Compound, System, Functional, Remark, Result
non-polar orthorhombic (Pbcn) Hf0.5Zr0.5O2 with S on 3.12% of the anion sites, "stress-free, one quasi-random Hf16Zr16O62S2 cell", r2SCAN+rVV10, not checked against measurements, calculated band gap (counting any defect levels) 3.6 eV
layered hexagonal (held flat) Al0.75Sc0.25N with P on 8.33% of the anion sites, "stress-free, one quasi-random Al36Sc12P4N44 cell", GGA-PBEsol, the same calculation in HSE06 missed its lab check, calculated band gap (counting any defect levels) 1.1 eV
anatase phase of TiO2, "(001) film clamped to the lattice of SrVO3, space group I41/amd", HSE06 on r2SCAN+rVV10 geometries, not checked against measurements, calculated band gap 3.6 eV
polar orthorhombic (Pca21) HfO2 with Mg on 3.12% of the cation sites and compensating vacancies on 1.56% of the O sites, "(001) film at 0% biaxial strain, one quasi-random Hf31MgO63 cell", HSE06 on r2SCAN+rVV10 geometries, not checked against measurements, calculated band gap (counting any defect levels) 5.4 eV